Simulation summary

DFT (r2SCAN) predicts that an In atom (bonded to 5 O; 3.51 Å from the defect) at an O vacancy holding two H (charge +2; as one H on metal and a hydroxyl; the missing O was bonded to 1 In, 1 Ga and 2 Zn; nearest metals Ga at 1.9 Å, Zn at 2.1 Å, Zn at 2.5 Å, In at 2.6 Å and Ga at 3.5 Å) in amorphous InGaZnO$_{4}$ generated with a cooling rate of 3 K/ps (remark: such values missed their lab check, which had only other elements; a learned potential made the glass; includes a lasting rearrangement of the glass) has a ¹¹⁵In quadrupolar coupling constant C_Q of 178 MHz and an EFG tensor asymmetry of 0.21. r2SCAN+rVV10 predicts that the reaction O-H* + SiH3(NiPr2) → O-SiH2(NiPr2)* + H2 (first ligand exchange) on low-cristobalite SiO$_{2}$(101) carrying 4.9 single (Q³) SiOH groups per 100 Å² (A$_{cell}$ = 1.63 nm²) has a length of the new silicon–oxygen bond in the reaction product of 1.64 Å.